r2SCAN+rVV10 gives the reaction Hf(OiPr)2* + 2 Cl* → Hf vacancy + HfCl2(OiPr)2(g) at a top Hf atom (originally bonded to 4 O and 3 Cl) on chlorinated (-111) facet of m-HfO2 carrying 9.2 Cl per square nanometre (periodic surface cell, 1.31 nm² in area) (remark: not checked against measurements; includes the strain of a crowded layer; may include a rearrangement of the surface) an energy cost of releasing the etch product from the surface into the gas phase of 2.14 eV.

HSE06-D3(BJ)//r2SCAN+rVV10 predicts that the reaction Mg(OH)2* → Mg vacancy + Mg(OH)2(g) at a top Mg atom (originally bonded to 5 Cl) on (10-14) MgCl2 (periodic surface cell, 1.56 nm² in area) (remark: not checked against measurements) has an energy cost of releasing the etch product from the surface into the gas phase of 4.92 eV.

r2SCAN+rVV10 predicts that the reaction Mg(THF)2* + 2 F* → Mg vacancy + MgF2(THF)2(g) at a top Mg atom (originally bonded to 5 F) on MgF2(110) (1.58 nm² cell) (remark: not checked against measurements; a state may be metastable) has an energy cost of releasing the etch product from the surface into the gas phase of 4.95 eV.

ωB97M-V//r2SCAN+rVV10 predicts that the reaction BaH2* → Ba vacancy + BaH2(g) at a top Ba atom (originally bonded to 7 F) on (111) BaF2 (periodic surface cell, 1.48 nm² in area) (remark: not checked against measurements) has an energy cost of releasing the etch product from the surface into the gas phase of 6.06 eV.

HSE06-D3(BJ)//r2SCAN+rVV10 gives the reaction CaH2* → Ca vacancy + CaH2(g) at a top Ca atom (originally bonded to 7 F) on (111) CaF2 (periodic surface cell, 1.52 nm² in area) (remark: not checked against measurements) an energy cost of releasing the etch product from the surface into the gas phase of 6.11 eV.

HSE06-D3(BJ)//r2SCAN+rVV10 gives the reaction Ga(C2H5)2* + F* → Ga vacancy + GaF(C2H5)2(g) at a top Ga atom (originally bonded to 6 F) on GaF3(01-12) at its sixfold site (2.01 nm² cell) (remark: not checked against measurements; a state may be metastable) an energy cost of releasing the etch product from the surface into the gas phase of 2.65 eV.

rev-vdW-DF2//r2SCAN+rVV10 gives the reaction Y(NMe2)3* → Y vacancy + Y(NMe2)3(g) at a top Y atom (originally bonded to 3 O and 3 F) on fluorinated (111)-oriented slab of bixbyite Y2O3 with 3.1 × 10¹⁴ fluorine atoms per cm² (periodic surface cell, 1.94 nm² in area) (remark: not checked against measurements; a state may be metastable) an energy cost of releasing the etch product from the surface into the gas phase of 5.69 eV.

ωB97M-V//r2SCAN+rVV10 predicts that the reaction Sc(CH3CN)* + 3 F* → Sc vacancy + ScF3(CH3CN)(g) at a top Sc atom (originally bonded to 5 F) on ScF3(100) at its fivefold site (1.62 nm² cell) (remark: not checked against measurements; includes a rearrangement of the surface; the vacancy's form may be peculiar to r2SCAN+rVV10) has an energy cost of releasing the etch product from the surface into the gas phase of 5.75 eV.